Relaxed structures from a DFT study of interstitial H at the Al core of the 30° Shockley partial in AlAs (F-43m)

They can include metastable forms and reference structures, such as a clean host or a free molecule. Learned potentials proposed many of the starting structures, and made any amorphous part.

The defect in the dipole's cell (Al288As288H, charge +1), relaxed in r2SCAN:
577
Lattice="21.4726 -19.6914 0.9582 20.3661 19.6914 -0.876 0 0 16.0645" pbc="T T T"
As 12.513 9.418 -0.374
Al 14.851 10.228 -0.254
Al 28.767 10.238 -0.315
As 17.216 6.142 -0.204
As 24.183 6.133 -0.175
Al 19.54 6.953 -0.172
Al 26.492 6.952 -0.23
As 19.513 9.41 -0.186
As 26.463 9.406 -0.235
Al 21.833 10.224 -0.182
As 14.878 12.694 -0.229
Al 17.212 13.508 -0.154
Al 24.148 13.5 -0.178
As 21.941 2.855 -0.091
Al 17.284 3.688 -0.137
Al 24.247 3.679 -0.113
As 21.835 12.683 -0.147
As 17.277 15.969 -0.065
As 24.171 15.958 -0.101
Al 15.238 0.417 0.04
Al 22.063 0.401 0.031
Al 19.612 16.806 -0.043
As 12.993 -0.46 0.127
Al 26.893 -2.882 0.244
Al 13.015 -2.923 0.281
As 29.34 -6.958 0.39
As 31.705 -3.62 0.41
Al 10.744 -6.307 0.464
Al 31.674 -6.11 0.487
As 10.779 -3.896 0.47
As 8.401 -7.013 0.592
Al 6.103 -2.899 0.71
Al 34.065 -2.822 0.83
As 6.151 -0.427 0.85
Al 3.912 0.445 0.957
As 41.281 -0.422 1.062
Al 38.983 0.412 1.127
As 34.209 -0.376 1.218
As 4.237 2.888 1.206
Al 6.597 3.687 1.273
As 6.653 6.147 1.375
Al 34.548 3.757 1.475
As 34.585 6.203 1.509
As 32.241 3.019 1.635
Al 8.999 6.932 1.556
Al 11.347 10.257 1.614
As 11.44 2.819 1.666
As 13.706 6.139 1.71
Al 29.952 7.009 1.654
As 29.938 9.453 1.672
As 9.598 -0.614 1.757
Al 13.763 3.68 1.786
Al 27.711 3.691 1.839
As 20.705 6.133 1.844
As 27.66 6.147 1.769
Al 16.038 6.954 1.791
Al 23.021 6.95 1.834
As 16.022 9.414 1.766
As 22.991 9.406 1.822
Al 18.351 10.228 1.82
Al 25.305 10.221 1.781
As 25.299 12.676 1.813
As 30.082 -0.435 1.937
As 18.455 2.861 1.894
As 25.412 2.859 1.899
Al 20.771 3.678 1.906
As 18.366 12.689 1.855
Al 20.689 13.509 1.872
Al 23.061 16.804 1.934
Al 25.525 0.405 2.037
As 20.742 15.969 1.957
As 16.304 -0.415 2.103
As 23.233 -0.426 2.05
Al 11.787 0.405 2.055
Al 18.606 0.409 2.056
As 18.76 -16.817 2.204
Al 21.077 -15.986 2.167
As 21.143 -13.526 2.246
As 21.074 -3.695 2.184
Al 16.437 -2.872 2.211
Al 23.388 -2.88 2.191
Al 16.529 -12.687 2.306
Al 23.467 -12.709 2.255
As 16.53 -10.233 2.331
As 23.49 -10.248 2.284
Al 18.844 -9.421 2.286
Al 25.817 -9.436 2.329
As 18.82 -6.965 2.269
As 25.808 -6.975 2.301
Al 21.136 -6.151 2.253
As 14.139 -3.706 2.309
As 28.09 -3.698 2.284
Al 30.409 -2.843 2.328
Al 32.217 0.67 2.306
Al 14.181 -6.165 2.35
Al 28.136 -6.159 2.375
Al 9.565 -3.015 2.397
As 30.496 -10.28 2.472
Al 11.894 -9.45 2.463
As 11.88 -7.002 2.495
As 32.844 -6.955 2.524
Al 7.239 -6.204 2.611
Al 35.188 -6.164 2.728
As 7.254 -3.754 2.668
Al 7.501 0.416 2.737
As 35.246 -3.701 2.817
Al 37.601 -2.886 2.909
As 2.844 -0.423 2.973
Al 0.554 0.42 3.03
As 37.82 -0.431 3.11
Al 35.522 0.376 3.209
As 7.819 2.826 3.266
As 35.667 2.857 3.439
Al 33.432 7.002 3.538
Al 10.188 3.591 3.607
As 10.181 6.075 3.593
As 12.514 9.414 3.645
Al 31.139 3.829 3.673
As 31.102 6.26 3.657
Al 12.511 6.937 3.697
Al 28.778 10.248 3.695
As 14.943 2.857 3.834
As 28.886 2.861 3.826
As 17.211 6.133 3.814
As 24.189 6.138 3.839
Al 19.536 6.949 3.846
Al 26.497 6.963 3.782
As 19.515 9.408 3.83
As 26.47 9.418 3.778
Al 14.849 10.231 3.764
Al 21.836 10.227 3.835
As 14.871 12.697 3.79
Al 24.163 13.511 3.838
As 21.943 2.858 3.924
Al 17.274 3.676 3.884
Al 24.247 3.682 3.899
As 21.847 12.688 3.868
Al 17.205 13.509 3.866
As 24.218 15.975 3.913
Al 22.08 0.404 4.047
Al 28.985 0.385 3.978
As 17.262 15.969 3.959
Al 19.593 16.803 3.977
As 19.786 -0.421 4.061
As 26.684 -0.423 4.058
Al 15.084 0.409 4.079
As 22.223 -16.81 4.169
Al 17.604 -15.991 4.227
Al 24.554 -15.982 4.18
As 17.605 -3.697 4.216
As 24.57 -3.7 4.219
Al 19.91 -2.875 4.184
As 12.747 -0.428 4.192
As 17.669 -13.528 4.298
As 24.627 -13.523 4.266
Al 19.985 -12.705 4.261
Al 26.96 -12.71 4.331
As 20 -10.244 4.291
As 26.995 -10.244 4.349
Al 22.321 -9.429 4.288
As 15.353 -6.974 4.342
As 22.304 -6.969 4.269
Al 17.661 -6.152 4.28
Al 24.627 -6.158 4.295
Al 12.957 -2.882 4.302
Al 26.888 -2.872 4.258
As 13.069 -10.25 4.439
Al 15.376 -9.426 4.351
As 29.345 -6.951 4.404
As 31.707 -3.592 4.39
Al 29.33 -9.429 4.455
Al 10.689 -6.147 4.488
Al 31.674 -6.085 4.493
As 10.645 -3.656 4.501
As 8.394 -6.991 4.606
Al 6.175 -2.897 4.721
Al 34.088 -2.852 4.826
As 6.437 -0.432 4.816
Al 4.097 0.414 4.942
Al 32.285 0.668 4.893
As 41.218 -0.424 5.091
As 34.424 -0.443 5.25
Al 38.926 0.415 5.158
As 4.267 2.871 5.213
Al 6.614 3.676 5.272
As 6.663 6.141 5.379
Al 34.571 3.761 5.469
As 34.595 6.207 5.525
As 32.283 3.001 5.647
Al 9.004 6.933 5.565
Al 11.346 10.264 5.627
As 11.396 2.79 5.707
As 13.694 6.12 5.731
Al 29.945 7.025 5.679
As 29.935 9.466 5.693
Al 13.739 3.654 5.812
Al 27.706 3.694 5.813
As 27.656 6.152 5.781
Al 16.03 6.944 5.807
Al 23.023 6.949 5.848
As 16.019 9.407 5.781
As 22.991 9.404 5.838
Al 18.349 10.223 5.835
Al 25.304 10.218 5.797
As 25.293 12.671 5.834
As 18.462 2.862 5.908
As 25.408 2.861 5.909
Al 20.777 3.678 5.922
As 20.707 6.134 5.86
As 18.368 12.684 5.867
Al 20.691 13.508 5.884
Al 23.066 16.809 5.936
As 30.28 -0.365 5.964
Al 18.621 0.409 6.045
Al 25.52 0.405 6.043
As 20.747 15.969 5.963
As 16.325 -0.421 6.058
As 23.228 -0.425 6.073
As 18.748 -16.815 6.22
Al 21.067 -15.983 6.185
As 21.074 -3.694 6.207
Al 16.438 -2.876 6.212
Al 23.387 -2.879 6.208
As 21.14 -13.523 6.262
Al 16.536 -12.683 6.32
Al 23.462 -12.7 6.272
As 23.492 -10.239 6.299
Al 18.847 -9.419 6.305
Al 25.82 -9.426 6.346
As 18.82 -6.962 6.291
As 25.819 -6.963 6.316
Al 21.136 -6.151 6.272
As 14.141 -3.713 6.287
As 28.121 -3.671 6.289
Al 30.447 -2.799 6.323
Al 11.656 0.391 6.274
As 16.533 -10.23 6.353
Al 11.894 -9.451 6.446
As 11.883 -7.006 6.442
Al 14.185 -6.169 6.35
Al 28.148 -6.138 6.386
As 30.497 -10.28 6.485
As 32.838 -6.947 6.533
Al 7.235 -6.216 6.639
Al 9.536 -3.011 6.634
As 7.231 -3.77 6.722
Al 35.182 -6.163 6.752
As 35.232 -3.7 6.85
Al 37.585 -2.881 6.935
As 2.873 -0.415 6.918
Al 0.576 0.421 6.999
Al 7.368 0.441 6.959
As 37.78 -0.422 7.167
As 9.54 -0.605 7.257
Al 35.489 0.439 7.278
As 7.78 2.86 7.304
As 35.67 2.895 7.461
Al 33.429 7.012 7.548
Al 10.165 3.61 7.638
Al 31.114 3.78 7.643
As 10.173 6.088 7.611
As 31.111 6.224 7.66
Al 12.507 6.942 7.712
As 12.513 9.418 7.658
Al 28.767 10.242 7.714
As 14.965 2.86 7.846
As 28.853 2.891 7.825
As 17.216 6.143 7.829
Al 26.493 6.955 7.796
As 19.514 9.41 7.846
As 26.464 9.408 7.795
Al 14.851 10.227 7.779
As 14.879 12.692 7.803
Al 29.013 0.443 7.895
As 21.945 2.856 7.943
Al 17.284 3.688 7.896
Al 24.252 3.678 7.915
As 24.185 6.133 7.857
Al 19.54 6.953 7.861
Al 21.834 10.225 7.85
As 21.835 12.683 7.886
Al 17.213 13.507 7.878
Al 24.149 13.5 7.855
As 24.171 15.958 7.932
As 26.724 -0.413 8.04
As 17.278 15.968 7.966
Al 19.612 16.805 7.989
As 19.763 -0.415 8.085
Al 15.237 0.418 8.073
Al 22.072 0.402 8.07
As 22.229 -16.811 8.176
Al 17.615 -15.983 8.248
Al 24.561 -15.984 8.184
As 17.591 -3.688 8.234
As 24.582 -3.692 8.231
Al 19.901 -2.87 8.201
As 12.993 -0.46 8.16
As 17.673 -13.522 8.315
As 24.63 -13.524 8.273
Al 19.988 -12.701 8.279
Al 26.965 -12.719 8.341
As 20.006 -10.241 8.307
Al 22.325 -9.425 8.306
As 22.311 -6.966 8.285
Al 24.634 -6.152 8.308
Al 17.652 -6.146 8.297
Al 13.015 -2.923 8.313
Al 26.902 -2.865 8.256
As 26.996 -10.251 8.363
Al 15.366 -9.42 8.368
As 15.339 -6.964 8.362
As 29.341 -6.955 8.418
As 31.693 -3.602 8.406
As 13.05 -10.226 8.455
Al 29.329 -9.433 8.469
Al 10.744 -6.306 8.496
Al 31.67 -6.091 8.508
As 10.779 -3.895 8.503
As 8.401 -7.01 8.623
Al 6.103 -2.9 8.743
Al 34.051 -2.837 8.847
As 6.151 -0.427 8.883
Al 3.912 0.445 8.989
As 41.284 -0.423 9.095
As 34.244 -0.389 9.235
Al 38.988 0.413 9.155
As 4.237 2.888 9.239
Al 6.597 3.687 9.305
As 6.654 6.148 9.407
Al 34.559 3.758 9.493
As 34.589 6.204 9.537
As 32.239 3.046 9.646
Al 9 6.934 9.588
Al 11.347 10.261 9.644
As 11.44 2.82 9.698
As 13.706 6.14 9.742
Al 29.952 7.022 9.678
As 29.938 9.463 9.705
As 9.597 -0.613 9.789
Al 13.763 3.681 9.818
Al 27.712 3.704 9.841
As 27.661 6.157 9.798
Al 16.038 6.955 9.824
As 16.022 9.415 9.8
Al 25.306 10.221 9.813
As 25.299 12.676 9.846
As 30.087 -0.441 9.926
As 18.456 2.862 9.926
As 25.42 2.861 9.93
Al 20.773 3.679 9.937
As 20.706 6.135 9.876
Al 23.021 6.951 9.864
As 22.992 9.407 9.854
Al 18.351 10.228 9.853
As 18.366 12.689 9.888
Al 20.689 13.509 9.904
Al 25.574 0.407 10.05
As 20.742 15.97 9.99
Al 23.061 16.804 9.967
As 16.305 -0.414 10.136
As 23.269 -0.42 10.083
Al 11.786 0.405 10.087
Al 18.606 0.41 10.089
As 18.761 -16.816 10.236
Al 21.078 -15.985 10.2
As 21.082 -3.69 10.216
Al 16.438 -2.87 10.244
Al 23.398 -2.875 10.22
Al 32.219 0.671 10.17
As 21.144 -13.525 10.278
Al 16.533 -12.685 10.335
Al 23.468 -12.707 10.288
As 23.491 -10.246 10.316
Al 18.847 -9.419 10.317
As 18.824 -6.962 10.302
As 25.811 -6.971 10.332
Al 21.141 -6.147 10.285
As 14.14 -3.704 10.341
As 28.097 -3.693 10.305
Al 30.418 -2.851 10.341
As 16.533 -10.231 10.363
Al 25.818 -9.433 10.36
Al 14.182 -6.163 10.383
Al 28.139 -6.156 10.401
Al 9.565 -3.014 10.429
As 30.496 -10.278 10.503
Al 11.895 -9.445 10.493
As 11.881 -6.999 10.528
As 32.842 -6.949 10.547
Al 7.24 -6.204 10.644
As 7.254 -3.754 10.7
Al 35.187 -6.166 10.759
As 35.243 -3.701 10.841
Al 7.501 0.416 10.769
Al 37.601 -2.891 10.94
As 2.844 -0.423 11.006
As 37.831 -0.435 11.143
Al 0.554 0.421 11.064
Al 35.54 0.373 11.229
As 7.819 2.826 11.299
As 35.664 2.856 11.467
Al 10.188 3.592 11.639
As 10.181 6.076 11.625
Al 33.441 7.009 11.564
Al 31.147 3.862 11.685
As 31.107 6.282 11.686
Al 12.511 6.939 11.728
As 12.513 9.416 11.675
Al 28.778 10.249 11.73
As 17.211 6.134 11.846
Al 26.497 6.964 11.813
As 26.47 9.418 11.812
Al 14.848 10.232 11.796
As 14.87 12.699 11.822
Al 29.014 0.473 11.912
As 14.943 2.858 11.865
As 28.89 2.916 11.853
Al 17.274 3.676 11.916
Al 24.249 3.684 11.925
As 24.189 6.139 11.871
Al 19.536 6.95 11.878
As 19.515 9.409 11.862
Al 21.836 10.227 11.867
As 21.847 12.688 11.901
Al 17.205 13.508 11.898
Al 24.164 13.51 11.87
As 24.219 15.975 11.945
As 21.945 2.859 11.954
As 17.261 15.97 11.992
Al 19.593 16.803 12.01
As 19.794 -0.419 12.089
As 26.738 -0.412 12.101
Al 15.083 0.41 12.111
Al 22.089 0.405 12.07
As 22.223 -16.81 12.202
Al 24.554 -15.982 12.212
As 17.608 -3.695 12.248
Al 19.913 -2.873 12.215
As 12.746 -0.427 12.224
Al 17.608 -15.991 12.258
As 17.669 -13.527 12.329
As 24.627 -13.522 12.299
Al 19.986 -12.704 12.293
As 20.002 -10.242 12.323
Al 22.323 -9.426 12.32
As 22.309 -6.964 12.301
Al 17.664 -6.15 12.311
Al 24.633 -6.153 12.326
As 24.581 -3.691 12.252
Al 12.957 -2.882 12.334
Al 26.903 -2.871 12.279
Al 26.961 -12.71 12.363
As 26.995 -10.243 12.381
Al 15.379 -9.423 12.382
As 15.356 -6.971 12.374
As 29.345 -6.95 12.434
As 31.708 -3.595 12.42
As 13.072 -10.244 12.47
Al 29.331 -9.43 12.487
Al 10.689 -6.146 12.52
Al 31.677 -6.096 12.523
As 10.645 -3.656 12.534
As 8.394 -6.991 12.64
Al 32.465 0.797 12.717
Al 6.175 -2.898 12.754
As 6.438 -0.432 12.849
Al 34.089 -2.869 12.853
Al 4.097 0.414 12.975
As 41.216 -0.424 13.125
Al 38.924 0.416 13.197
As 4.267 2.871 13.246
As 34.442 -0.453 13.291
Al 6.615 3.676 13.304
As 6.663 6.141 13.411
Al 34.582 3.767 13.504
As 34.593 6.209 13.557
Al 9.004 6.933 13.598
As 11.396 2.79 13.739
As 32.272 3.023 13.676
Al 29.946 7.022 13.716
As 29.935 9.463 13.727
Al 11.347 10.261 13.659
Al 13.739 3.655 13.844
As 13.694 6.121 13.763
As 27.656 6.153 13.816
Al 16.03 6.945 13.839
As 16.019 9.407 13.813
Al 25.304 10.216 13.831
As 18.462 2.862 13.939
As 25.403 2.863 13.941
Al 27.695 3.699 13.858
As 20.707 6.134 13.891
Al 23.022 6.949 13.88
As 22.991 9.404 13.87
Al 18.349 10.224 13.867
As 18.368 12.685 13.9
As 25.294 12.67 13.867
Al 20.691 13.508 13.916
As 30.077 -0.461 14.048
Al 20.776 3.678 13.952
As 20.747 15.969 13.995
Al 23.066 16.809 13.968
As 16.325 -0.421 14.088
As 23.23 -0.425 14.098
Al 18.62 0.409 14.072
Al 25.519 0.411 14.068
Al 21.067 -15.983 14.217
As 21.076 -3.693 14.238
Al 16.438 -2.876 14.243
Al 23.39 -2.879 14.239
As 18.745 -16.814 14.254
As 21.139 -13.523 14.295
Al 23.462 -12.7 14.304
As 23.491 -10.239 14.332
Al 18.847 -9.419 14.337
As 18.821 -6.962 14.323
As 25.817 -6.964 14.349
Al 21.137 -6.15 14.304
As 14.141 -3.713 14.318
As 28.113 -3.676 14.328
Al 11.656 0.391 14.306
Al 16.538 -12.683 14.353
As 16.533 -10.23 14.385
Al 25.82 -9.429 14.378
Al 14.185 -6.17 14.382
Al 28.147 -6.151 14.42
Al 30.469 -2.917 14.402
H 31.449 0.183 14.383
As 30.497 -10.279 14.517
Al 11.894 -9.452 14.478
As 11.883 -7.007 14.474
As 32.839 -6.948 14.567
Al 7.235 -6.216 14.672
Al 9.537 -3.011 14.666
Al 35.182 -6.161 14.786
As 7.231 -3.77 14.755
As 35.229 -3.694 14.886
Al 37.586 -2.879 14.968
As 2.872 -0.415 14.95
Al 0.575 0.421 15.032
Al 7.368 0.441 14.992
As 37.768 -0.419 15.202
As 9.54 -0.605 15.289
Al 35.478 0.447 15.345
As 7.78 2.86 15.336
As 35.664 2.901 15.502
As 10.173 6.088 15.644
Al 33.427 7.006 15.585
Al 10.166 3.61 15.67
Al 31.111 3.758 15.716
As 31.11 6.205 15.693
Al 12.508 6.942 15.745
As 14.965 2.859 15.878
As 28.842 2.884 15.867
As 19.757 -0.417 16.112
As 26.656 -0.434 16.09
Al 28.91 0.444 16.059
As 22.229 -16.811 16.208
Al 24.561 -15.985 16.216
Al 19.898 -2.872 16.232
Al 17.613 -15.983 16.284
As 17.671 -13.522 16.349
As 24.629 -13.525 16.305
Al 19.987 -12.703 16.313
As 20.004 -10.243 16.34
Al 22.323 -9.428 16.338
As 22.307 -6.969 16.318
Al 24.629 -6.159 16.344
Al 17.65 -6.149 16.329
As 17.588 -3.69 16.265
As 24.573 -3.701 16.266
Al 26.965 -12.721 16.373
As 26.995 -10.253 16.395
Al 15.364 -9.423 16.4
As 15.337 -6.967 16.394
As 13.047 -10.232 16.488
Al 29.329 -9.437 16.503
